Computed values

According to derived from HSE06, and from the study of self-trapping (r2SCAN, with the carrier's self-interaction removed), with any spin-orbit correction, Bi$_{2}$Te$_{2}$O$_{5}$(TeO$_{3}$)$_{2}$ (P2$_{1}$/c, monoclinic) has a computed E$_{g}$ (incl. any SOC shift) − small electron polaron level depth of 0.91 eV.
According to derived from HSE06, and from the study of self-trapping (r2SCAN, with the carrier's self-interaction removed), with any spin-orbit correction, tetragonal SrMoO$_{4}$ has a computed E$_{g}$ (incl. any SOC shift) − small electron polaron level depth of 3.64 eV.
At the derived from HSE06, and from the study of self-trapping (r2SCAN+rVV10, with the carrier's self-interaction removed), with any spin-orbit correction level, Mg$_{3}$TeO$_{6}$ (R-3, rhombohedral) shows a computed E$_{g}$ (incl. any SOC shift) − small electron polaron level depth of 3.16 eV.
According to derived from HSE06, and from the study of self-trapping (r2SCAN, with the carrier's self-interaction removed), with any spin-orbit correction, Zr$_{3}$SnO$_{8}$ (P1, triclinic) has a computed E$_{g}$ (incl. any SOC shift) − small electron polaron level depth of 3.61 eV.
According to derived from HSE06, and from the study of self-trapping (r2SCAN, with the carrier's self-interaction removed), with any spin-orbit correction, CaNb2O6 (Pbcn) has a computed E$_{g}$ (incl. any SOC shift) − small electron polaron level depth of 3.98 eV.
At the derived from HSE06, and from the study of self-trapping (r2SCAN+rVV10, with the carrier's self-interaction removed), with any spin-orbit correction level, SrGa$_{2}$Br$_{6}$ (R3, rhombohedral) shows a computed E$_{g}$ (incl. any SOC shift) − small electron polaron level depth of 1.80 eV.
At the derived from HSE06, and from the study of self-trapping (r2SCAN, with the carrier's self-interaction removed), with any spin-orbit correction level, AlTaO$_{4}$ (C2/m, monoclinic) shows a computed E$_{g}$ (incl. any SOC shift) − small electron polaron level depth of 4.44 eV.
According to derived from HSE06, and from the study of self-trapping (r2SCAN, with the carrier's self-interaction removed), with any spin-orbit correction, Lu$_{2}$TiO$_{5}$ (Ama2, orthorhombic) has a computed E$_{g}$ (incl. any SOC shift) − small electron polaron level depth of 3.27 eV.
According to derived from HSE06, and from the study of self-trapping (r2SCAN, with the carrier's self-interaction removed), with any spin-orbit correction, RbNbSBr4 (P4/n) has a computed E$_{g}$ (incl. any SOC shift) − small electron polaron level depth of 1.99 eV.
According to derived from HSE06, and from the study of self-trapping (r2SCAN, with the carrier's self-interaction removed), with any spin-orbit correction, SrSiTeO6 (P312) has a computed E$_{g}$ (incl. any SOC shift) − small electron polaron level depth of 3.34 eV.
At the derived from HSE06, and from the study of self-trapping (r2SCAN+rVV10, with the carrier's self-interaction removed), with any spin-orbit correction level, Li5SbO5 (C2/m) shows a computed E$_{g}$ (incl. any SOC shift) − small electron polaron level depth of 3.01 eV.
According to derived from HSE06, and from the study of self-trapping (r2SCAN, with the carrier's self-interaction removed), with any spin-orbit correction, Mg3MoO6 (R3) has a computed E$_{g}$ (incl. any SOC shift) − small electron polaron level depth of 2.27 eV.